Calculations on the (100) surface of wurtzite-derived ZnSiN₂ (7.9 Å film) with DFT (PBEsol) yield an average nearest-neighbour interatomic distance of 1.747 Å, a separation of the film's two opposite outermost atomic planes of 6.360 Å and a smallest interatomic separation of 1.646 Å.
With DFT (PBEsol), we obtain for the (11-20) surface of AgHf2N3 (R-3m) (4.9 Å film) an average nearest-neighbour interatomic distance of 2.060 Å, a separation of the film's two opposite outermost atomic planes of 3.286 Å and a smallest interatomic separation of 2.007 Å.
With DFT (PBE), we obtain for the (001) surface of C49 HfSi2 (Cmcm) (7.3 Å film) an average nearest-neighbour interatomic distance of 2.523 Å, a separation of the film's two opposite outermost atomic planes of 5.739 Å and a smallest interatomic separation of 2.386 Å.
Calculations on the (10-10) surface of MnFeTe₂ (P-3m1, No. 164) (3.6 Å film) with DFT (PBE) yield an average nearest-neighbour interatomic distance of 2.668 Å, a separation of the film's two opposite outermost atomic planes of 2.426 Å and a smallest interatomic separation of 2.662 Å.
With DFT (PBEsol), we obtain for the (100) surface of rutile WO₂ (P4₂/mnm, No. 136) (12.4 Å film) an average nearest-neighbour interatomic distance of 1.940 Å, a separation of the film's two opposite outermost atomic planes of 12.53 Å and a smallest interatomic separation of 1.876 Å.
Calculations on a thin (111)-oriented layer of Co (about 10 Å thick, with Cu for the outermost Co) with DFT (PBE) yield an average nearest-neighbour interatomic distance of 2.443 Å, a thickness d from the bottommost to the topmost atom of 8.343 Å and a nearest-neighbor distance between a substituted site and the rest of the film of 2.570 Å.
Calculations on the (11-20) surface of 3R-AgInO₂ (9.9 Å film) with DFT (PBEsol) yield an average nearest-neighbour interatomic distance of 2.067 Å, a separation of the film's two opposite outermost atomic planes of 8.259 Å and a smallest interatomic separation of 2.027 Å.
With PBE+D3(BJ), we obtain for a sheet of In3Se2S (Cm) (2 layers) an average nearest-neighbour interatomic distance of 2.594 Å, a thickness d from the bottommost to the topmost atom of 13.69 Å and an average spacing between adjacent layers of 8.255 Å.
With DFT (PBE), we obtain for the (0001) surface of C40 WSi₂ (11.1 Å film) an average nearest-neighbour interatomic distance of 2.508 Å, a separation of the film's two opposite outermost atomic planes of 9.008 Å and a smallest interatomic separation of 2.441 Å.
Calculations on the (110) surface of YVO4 (I41/amd) (10.1 Å film) with DFT (PBEsol) yield an average nearest-neighbour interatomic distance of 1.799 Å, a separation of the film's two opposite outermost atomic planes of 9.483 Å and a smallest interatomic separation of 1.695 Å.
With DFT (PBEsol), we obtain for the (001) surface of HfZrN₂ (I4₁/amd, No. 141) (6.8 Å film) an average nearest-neighbour interatomic distance of 2.196 Å, a separation of the film's two opposite outermost atomic planes of 4.750 Å and a smallest interatomic separation of 2.102 Å.
Calculations on the (11-20) surface of CuInPI (R3m, No. 160) (18.6 Å film) with DFT-LDA yield an average nearest-neighbour interatomic distance of 2.354 Å, a separation of the film's two opposite outermost atomic planes of 17.21 Å and a smallest interatomic separation of 2.168 Å.
Calculations on the (0001) surface of corundum-type Ga₂O₃ (6.8 Å film) with DFT (PBE) yield an average nearest-neighbour interatomic distance of 1.887 Å, a separation of the film's two opposite outermost atomic planes of 4.561 Å and a smallest interatomic separation of 1.799 Å.
With DFT-LDA, we obtain for the (10-10) surface of ε-TaN (P-62m, No. 189) (16.3 Å film) an average nearest-neighbour interatomic distance of 2.061 Å, a separation of the film's two opposite outermost atomic planes of 14.51 Å and a smallest interatomic separation of 2.023 Å.
Calculations on the (11-20) surface of GaAlSb₂ (R3m, No. 160) (8.8 Å film) with DFT (PBE) yield an average nearest-neighbour interatomic distance of 2.682 Å, a separation of the film's two opposite outermost atomic planes of 7.222 Å and a smallest interatomic separation of 2.668 Å.
Calculations on the (010) surface of TaNb2C3 (Immm) (4.4 Å film) with DFT (PBEsol) yield an average nearest-neighbour interatomic distance of 2.133 Å, a separation of the film's two opposite outermost atomic planes of 2.260 Å and a smallest interatomic separation of 2.104 Å.